{"formula": "interstitial B at the coincidence interface of RuAl(110) with Ti-terminated TiN(111)", "case": "most stable interstitial site, one solute atom per 1.64 nm², matched at 13:21 surface cells, rotated by 11.3°, TiN strained by 1.7% and -1.2%", "xc": "DFT (r2SCAN)", "remark": "not checked against measurements; an idealized interface, with no sites tried inside the TiN", "solute segregation energy from a bulk interstitial position in RuAl (negative for binding) [eV]": -1.05}
{"formula": "HfI4 on Ir(111) bearing a (2×2) quarter layer of O at fcc sites", "case": "associative (non-dissociative) adsorption at 0.98 nm⁻²", "xc": "r2SCAN+rVV10", "remark": "partly dissociated, with a bond stretched by over 18%; at best metastable, as a reacted form is lower in r2SCAN+rVV10; a bond of the surface opens", "surface deformation energy [eV]": 2.34, "adsorbate preparation energy [eV]": 3.99, "interaction energy between the deformed adsorbate and the deformed surface [eV]": -10.76, "nonlocal dispersion component of E_ads [eV]": -1.31, "ΔE_ZPE on adsorption [eV]": 0.02, "highest adsorbate harmonic frequency [1/cm]": 182}
{"formula": "reaction N(OH)(g) + e⁻ → N⁺(g) + OH⁻(g) + e⁻", "xc": "PBE0-D3(BJ)//ωB97X-D3(BJ)", "remark": "not checked against measurements", "thermochemical threshold at 0 K [eV]": 16.38}
{"formula": "W", "sg": "Im-3m", "case": "interstitial B, under 1 bar each of B2H6 and H2, if no compound forms", "xc": "PBEsol on rescaled r2SCAN geometries", "remark": "the same calculation in r2SCAN missed its lab check on heats of solution", "log10 of the equilibrium concentration of dissolved B in atoms per host atom at 100 °C": -22.5, "log10 of the equilibrium concentration of dissolved B in atoms per host atom at 400 °C": -10.1, "log10 of the equilibrium concentration of dissolved B in atoms per host atom at 800 °C": -4.2}